Calculated properties

r2SCAN+rVV10 run on AgCl surface with (100) orientation, reaction Ag* + Cl* + CH3OH(g) → Ag(OCH3)* + HCl(g) at a top Ag atom (originally bonded to 4 Cl), lateral cell area of 1.81 nm² (remark: not checked against measurements; the whole slab distorted, so it may not be the real surface) finished: energy change on ligand uptake = 1.31 eV
rev-vdW-DF2//r2SCAN+rVV10 run on CaF2(111), reaction Ca* + F* + Si(CH3)3(OCH3)(g) → Ca(OCH3)* + SiF(CH3)3(g) at a top Ca atom (originally bonded to 7 F), 1.52 nm² cell (remark: not checked against measurements) finished: energy change on ligand uptake = 0.25 eV
rev-vdW-DF2//r2SCAN+rVV10 run on HfO2(-111) (monoclinic, fluorinated surface, 18.3 F/nm²), reaction Hf(dmae)2* + F* + Hdmae(g) → Hf(dmae)3* + HF(g) (dmae = 2-dimethylaminoethoxide) at a top Hf atom (originally bonded to 6 F; already out on the surface, 6.3 Å from its lattice site), 1.31 nm² supercell with the surface rebuilt (remark: not checked against measurements; crowded by its periodic images; includes a rearrangement of the surface; the surface has many rebuilt forms, and lower ones may exist; the surface is metastable, as it has a lower form) finished: energy change on ligand uptake = 0.26 eV
ωB97M-V//r2SCAN+rVV10 run on SnF4 surface with (001) orientation, reaction Sn* + F* + SiBr4(g) → SnBr* + SiFBr3(g) at a top Sn atom (originally bonded to 6 F), lateral cell area of 1.65 nm² (remark: not checked against measurements) finished: energy change on ligand uptake = -1.09 eV